Task: estimate the HSE result for a (100)-oriented MnNi4Ge surface (No. 12) (film 7.5 angstroms in thickness).
Answer: net spin moment 1.08 μB/atom

Q: What does HSE give for a (110)-oriented La2AsSb surface (No. 123) (film 15.7 angstroms in thickness) (remark: doubtful: it includes the strain energy of another functional's geometry)?
A: The γ_surf is 0.52 J/m2.